Calculated properties

At the r2SCAN meta-GGA level, Y3RuZn8 (R3m) shows an interband imaginary permittivity ε″ at 3 eV of 14 and an interband imaginary permittivity ε″ at 5 eV of 7.9.
At the r2SCAN meta-GGA level, PrAuIn (P-62m) shows an interband imaginary permittivity ε″ at 3 eV of 16 and an interband imaginary permittivity ε″ at 5 eV of 6.6.